We ran DFT-HSE06 on Bi2ZnF12 (space group P-1) and found that its optical permittivity ε_opt is 2.49, its refr. index is 1.58, its optical anisotropy Δn is 0.004, its reflectivity below the band gap is 0.050 and its electronic polarizability αe is 15.8 Å³ per formula unit.
We ran r²SCAN+rVV10 on BaIn2P2 (space group P63/mmc) and found that its heat capacity per unit mass at constant volume and 298 K is 0.273 J g⁻¹ K⁻¹.
We ran DFT-r2SCAN on rhombohedral ScY₃O₆ (space group R3̄) and found that its mass-specific heat capacity at 300 K is 0.493 J g⁻¹ K⁻¹.
When rhombohedral BaMnS₂O₈ (space group R3̄) (temperature: 300 K) is calculated with r²SCAN+U, the frequency at which the normalised accumulated lattice thermal conductivity for 100 nm crystallites reaches 50% is 62 cm⁻¹ and the frequency at which the normalised accumulated lattice thermal conductivity for 100 nm crystallites reaches 90% is 164 cm⁻¹.
We ran r²SCAN+SOC on rhombohedral SnCu₄P₁₀ (space group R3m) (remark: The undoped crystal's own electrons and holes change the coefficient by 10 μV/K or more up to 10¹⁸ per cm³ at 600 K and up to 10¹⁹ at 900 K, and the second set's often at heavier doping and lower temperature too. Those values, of which some even have their sign reversed, hang on the gap, and on giving electrons and holes the same relaxation time. r2SCAN usually makes a gap too narrow. HSE06 gives these bands a gap of 1.04 eV) and found that its Seebeck coefficient Sa of the undoped material at 300 K is -422 uV/K, its Seebeck coefficient Sa of the undoped material at 600 K is -364 uV/K, its Seebeck coefficient Sa of the undoped material at 900 K is -299 uV/K, its Seebeck coefficient Sc of the undoped material at 300 K is -597 uV/K, its Seebeck coefficient Sc of the undoped material at 600 K is -222 uV/K and its Seebeck coefficient Sc of the undoped material at 900 K is -103 uV/K.
We ran r²SCAN+U and HSE06 on monoclinic lithium titanium pyrophosphate (space group P2₁) and found that its elastic constant C11 is 141 GPa, its elastic constant C12 is 47.6 GPa, its elastic constant C13 is 46.9 GPa, its elastic constant C22 is 118 GPa, its elastic constant C23 is 58.6 GPa and its elastic constant C33 is 123 GPa.
We ran DFT-r2SCAN on cubic Lu₂CaO₄ (space group Fd3̄m) (temperature: 600 K) and found that its third-order anharmonic force in classically sampled thermal configurations as a percent of the harmonic force is 22, its four-phonon share of heat-carrying phonon scattering in per cent is 7 and its coherence contribution to lattice thermal conductivity in percent is 8.
When trigonal YCu₃O₆H₆Cl₃ (space group P3̄m1) is calculated with DFT-r2SCAN, the mean Y on-site force constant is 174 N/m, the mean Cu on-site force constant is 212 N/m, the mean O on-site force constant is 398 N/m, the mean H on-site force constant is 261 N/m and the mean Cl on-site force constant is 43 N/m.